DFT results

- trigonal Hf1 Mo2 O8 (P3̄m1, trigonal), (0001) in-plane biaxial strain of -1.2%: HSE06+D3 (remark: doubtful: two programs disagree under rVV10) cell length c 6.256 Å, relative change in the (0001) interplanar spacing 2.382 %
- tetragonal Pt2 Sc1 Zn1 (I4/mmm, tetragonal), uniaxial strain ε = -1.5% along [100]: r²SCAN cell length c 7.459 Å, density 13.34 g cm⁻³, mean nearest-neighbour distance 2.746 Å, distance from zinc to the closest atom in its first coordination shell 2.742 Å, longest Zn–neighbour distance in the first coordination sphere 2.890 Å, mean transverse normal strain 0.584 %
- trigonal Ca1 O8 Re2 (P3̄m1, trigonal): r2SCAN+D3(BJ) (remark: doubtful) cell length c 5.004 Å
- tetragonal Au1 Ca1 Ga6 (P4/mmm, tetragonal): GGA-PBEsol (remark: doubtful) cell length c 7.925 Å
- Mo₂GaC MAX phase, uniaxial strain ε = -2% along [11̄00]: r²SCAN cell length c 13.24 Å, density 8.666 g cm⁻³, mean nearest-neighbour distance 2.262 Å, distance from carbon to the closest atom in its first coordination shell 2.101 Å, longest C–neighbour distance in the first coordination sphere 2.117 Å, mean transverse normal strain 0.548 % [experiment: unstrained Mo2GaC (MAX phase, P63/mmc): a = 3.01, c = 13.18 Å; unstrained Mo2GaC (P63/mmc): density = 8.79 g/cm³ (theoretical density from lattice parameters)]
- trigonal Ag1 Cl6 Cs2 Rh1 (P3̄m1, trigonal), (101̄0) in-plane biaxial strain of -1%: r²SCAN cell length c 6.481 Å, density 3.942 g cm⁻³, mean nearest-neighbour distance 2.651 Å, distance from cesium to the closest atom in its first coordination shell 3.580 Å, longest Cs–neighbour distance in the first coordination sphere 3.639 Å, relative change in the (101̄0) interplanar spacing 0.387 %
- tetragonal Ag2 Cd1 Ge1 S4 (I4̄2m, tetragonal), uniaxial strain ε = -1% along [100]: HSE06 cell length c 11.82 Å, density 4.730 g cm⁻³, mean nearest-neighbour distance 2.356 Å, distance from sulfur to the closest atom in its first coordination shell 2.232 Å, longest S–neighbour distance in the first coordination sphere 2.566 Å, mean transverse normal strain 0.407 % [experiment: unstrained Ag2 Cd1 Ge1 S4 (orthorhombic): density = 4.8334 g/cm³ (calculated from X-ray cell)]
- Ga2SiS (I-42d), +1% uniaxial strain along [100]: r²SCAN cell length c 11.21 Å, density 3.837 g cm⁻³, mean nearest-neighbour distance 2.394 Å, distance from sulfur to the closest atom in its first coordination shell 2.444 Å, longest S–neighbour distance in the first coordination sphere 2.450 Å, mean transverse normal strain -0.326 %
- Bi2S2Se (R-3m), +0.8% uniaxial strain along [1-100]: r2SCAN+D3(BJ) cell length c 28.32 Å, density 6.862 g cm⁻³, mean nearest-neighbour distance 2.799 Å, distance from sulfur to the closest atom in its first coordination shell 2.732 Å, longest S–neighbour distance in the first coordination sphere 2.740 Å, mean transverse normal strain -0.269 %
- hexagonal N2 W1 (P6̄m2, hexagonal), (101̄0) in-plane biaxial strain of +2.4%: r²SCAN cell length c 3.986 Å, density 11.92 g cm⁻³, mean nearest-neighbour distance 1.662 Å, distance from tungsten to the closest atom in its first coordination shell 2.090 Å, longest W–neighbour distance in the first coordination sphere 2.124 Å, relative change in the (101̄0) interplanar spacing -1.430 % [experiment: unstrained N2 W1 (phase not stated): density = 7.7 g/cm³ (298 K)]
- O1-NiO₂: HSE06+D3 (remark: doubtful: two programs disagree under rVV10) cell length c 4.586 Å
- WNi4 (I4/m), +1% uniaxial strain along [100]: r²SCAN cell length c 3.499 Å, density 12.21 g cm⁻³, mean nearest-neighbour distance 2.499 Å, distance from nickel to the closest atom in its first coordination shell 2.496 Å, longest Ni–neighbour distance in the first coordination sphere 2.563 Å, mean transverse normal strain -0.368 % [experiment: unstrained WNi4 (β, D1a MoNi4-type, I4/m): a = 5.73, c = 3.533 Å]